Computed values

C [#227], under uniaxial tension along [211], all other stress components relaxed
functional: r²SCAN
smallest carbon–carbon separation at maximum stress between atoms that were neighbours at zero strain: 1.53 Å
maximum C-C distance at maximum stress among pairs that are neighbors at zero strain: 1.76 Å